SrCuTeO6 (P312) by r2SCAN -> specific isochoric heat capacity c_v at T = 298 K 0.451 J g⁻¹ K⁻¹
Zr-Fe-Ir-Al compound ZrFeIrAl (F-43m) by r2SCAN -> specific isochoric heat capacity c_v at T = 298 K 0.247 J g⁻¹ K⁻¹
MnPtF6 (R-3) by r2SCAN+U -> specific isochoric heat capacity c_v at T = 298 K 0.454 J g⁻¹ K⁻¹
Ca4As2Se (Fd-3m) by r2SCAN+rVV10 -> specific isochoric heat capacity c_v at T = 298 K 0.426 J g⁻¹ K⁻¹
strontium copper oxide SrCu3O4 (Cmmm) by r2SCAN -> specific isochoric heat capacity c_v at T = 298 K 0.480 J g⁻¹ K⁻¹
B1 strontium monotelluride by r2SCAN+rVV10 -> specific isochoric heat capacity c_v at T = 298 K 0.227 J g⁻¹ K⁻¹
nickel manganese titanium oxide NiMnTi2O6 (R3) by r2SCAN+U -> specific isochoric heat capacity c_v at T = 298 K 0.620 J g⁻¹ K⁻¹
Tl2Sn2S3 (C2/c) by r2SCAN+rVV10 -> specific isochoric heat capacity c_v at T = 298 K 0.225 J g⁻¹ K⁻¹
Au2O(SeO3)2 (Pba2) by r2SCAN+rVV10 -> specific isochoric heat capacity c_v at T = 298 K 0.309 J g⁻¹ K⁻¹
zinc orthosilicate-V (Imma) by r2SCAN -> specific isochoric heat capacity c_v at T = 298 K 0.565 J g⁻¹ K⁻¹
barium calcium fluoride BaCa2F6 (C2/m) by r2SCAN -> specific isochoric heat capacity c_v at T = 298 K 0.604 J g⁻¹ K⁻¹
CuC6O4N8H4 (P-1) by r2SCAN+rVV10 -> specific isochoric heat capacity c_v at T = 298 K 0.883 J g⁻¹ K⁻¹